DFT results

formula, space group, method, reflectance at 450 nm [%], reflectance at 550 nm [%], reflectance at 633 nm [%], reflectance at 650 nm [%]
La3Pt2Al9, Immm, r²SCAN, 55, 58, 59, 58
La3ScGe2, Immm, r²SCAN, 44, 46, 51, 51
Ca2CuSi, "R3m, #160", r2SCAN+rVV10, 42, 49, 44, 45
Pd9AuIn2, "P4/mmm, #123", r²SCAN, 54, 61, 64, 65
LaRh5SbP2, "P4/mmm, #123", r²SCAN, 48, 48, 49, 48
Ca5MgZn2, "I4/mcm, #140", r²SCAN, 79, 78, 80, 79
Y3Pd2Ga3Ge, "P-62m, #189", r²SCAN, 47, 57, 62, 62
Mg2Zn5, Ibam, r²SCAN, 81, 81, 78, 78
La2Ni3RuSi4, P-4m2, r²SCAN, 47, 50, 49, 49
Fr2TlBr4, I4/mmm, r2SCAN+rVV10, 7, 11, 10, 10
CaAu6Si2, P4/mmm, r²SCAN, 51, 57, 63, 64
Sc2MoIr5B2, "P4/mbm, #127", r²SCAN, 52, 54, 54, 54